The (1 0 0) surface plane of caesium uranate (Cs$_{2}$UO$_{4}$) (I4/mmm) (d$_{slab}$ = 10.9 Å) was studied in PBEsol+U, where its surface energy equals 0.49 J/m². Within PBEsol+D3(BJ), Na6LaLuAs4 (C2/m) is found to have a hole mass (harmonic mean over directions) of 0.513 m_e. Within HSE06, the (100) surface of TiRu4Ge3 (I4/mmm) (10.6 Å film) (remark: doubtful) is found to have a density of states within about 0.2 eV of the Fermi level of 0.352 states/eV per atom. Mo$_{6}$Ag (Fmmm) was studied in AM05 (remark: doubtful: it includes the strain energy of another functional's geometry), where its energy of formation equals 0.14 eV per atom.